First-principles data

| Crystal | System | Theory | Remark | Conduction band minimum minus the (+1/-1) transition level from the lowest formation energy over sites in each charge state (only the hydride included for -1) [eV] | Thermodynamic (+1/-1) level measured downwards from the conduction band minimum, with the site optimized separately for each charge state [eV] |
|---|---|---|---|---|---|
| hydrogen interstitial (H_i) in a-InGaZnO4 quenched at a rate of 270 K/ps | 168-atom sample no. 2 | HISS | a learned potential made the glass; not checked against measurements | -0.48 | -0.17 |